crystal & symmetry & theory & remark & mixing enthalpy with respect to R3m HgMg$_2$S$_2$Se and R3m CdMg$_2$S$_2$Se [meV per atom] \\
\hline
Mg$_4$HgCdS$_4$Se$_2$ & Pm, No. 6 & HSE06 & doubtful: it includes the strain energy of another functional's geometry & -0.003 \\